{"formula": "a-Si₃N₄ with 4.3 NH₂/nm² and 4.3 NH/nm²", "case": "reaction N-H* + Hf(NMe2)4 → N-Hf(NMe2)3* + HNMe2 (Hf(NMe2)4 = tetrakis(dimethylamido)hafnium) at a full inhibitor layer of benzotriazole (bound by benzotriazole + NH2* → C6H4N3* + NH3; 3.4 per nm²), at a gas pressure of 10 Pa, in a 1.16 nm² simulation cell", "xc": "transition-state theory on HSE06-D3(BJ)//r2SCAN+rVV10", "remark": "not checked against measurements; from a constrained structure, not a true saddle; its edge-sharing tetrahedra may be unusually reactive; one patch of a glass that a learned potential made; the slab has a lower form; with estimated vibrations", "log k (base 10, k in s⁻¹) for the surface reaction from the adsorbed state at 250 °C": -33.0}
{"formula": "Si(100)-(2×1), with one H on each dimer atom", "case": "reaction TiI4 → TiI3* + I* (opening one of the surface's Si-Si bonds), 1.18 nm² cell, gas at 10 Pa", "xc": "transition-state theory on optB88-vdW//r2SCAN+rVV10", "remark": "r2SCAN+rVV10 missed its lab check on sticking probabilities; with estimated vibrations", "log k (base 10, k in s⁻¹) for the surface reaction from the adsorbed state at 250 °C": -1.8}